Computed values

crystal, case, theory, result
pair of neutral Co and Cu atoms in vacuum, energetically most favorable electronic state identified, scalar-relativistic r²SCAN, HOMO eigenvalue at an interatomic distance of 1.2 Å -3.49 eV; HOMO eigenvalue at an interatomic distance of 1.3 Å -3.58 eV; HOMO eigenvalue at an interatomic distance of 1.4 Å -3.42 eV; HOMO eigenvalue at an interatomic distance of 1.5 Å -3.41 eV; HOMO eigenvalue at an interatomic distance of 1.6 Å -3.44 eV; HOMO eigenvalue at an interatomic distance of 1.8 Å -3.53 eV
pair of neutral Ne and Ba atoms in vacuum, energetically most favorable electronic state identified, scalar-relativistic r²SCAN, HOMO eigenvalue at an interatomic distance of 0.2 Å -3.18 eV; HOMO eigenvalue at an interatomic distance of 0.25 Å -3.62 eV; HOMO eigenvalue at an interatomic distance of 0.3 Å -3.23 eV; HOMO eigenvalue at an interatomic distance of 0.4 Å -1.90 eV; HOMO eigenvalue at an interatomic distance of 0.45 Å -2.96 eV; HOMO eigenvalue at an interatomic distance of 0.5 Å -2.91 eV
an isolated pair of neutral Mo and Cs atoms, lowest electronic state found, scalar-relativistic r²SCAN, HOMO eigenvalue at an interatomic distance of 0.35 Å -2.77 eV; HOMO eigenvalue at an interatomic distance of 0.4 Å -3.60 eV; HOMO eigenvalue at an interatomic distance of 0.45 Å -3.64 eV; HOMO eigenvalue at an interatomic distance of 0.5 Å -3.78 eV; HOMO eigenvalue at an interatomic distance of 0.6 Å -3.87 eV; HOMO eigenvalue at an interatomic distance of 0.7 Å -3.34 eV
pair of neutral N and Br atoms in vacuum, energetically most favorable electronic state identified, scalar-relativistic r²SCAN, HOMO eigenvalue at an interatomic distance of 0.125 Å -3.57 eV; HOMO eigenvalue at an interatomic distance of 0.15 Å -3.52 eV; HOMO eigenvalue at an interatomic distance of 0.2 Å -2.81 eV; HOMO eigenvalue at an interatomic distance of 0.25 Å -3.11 eV; HOMO eigenvalue at an interatomic distance of 0.3 Å -3.66 eV; HOMO eigenvalue at an interatomic distance of 0.35 Å -4.09 eV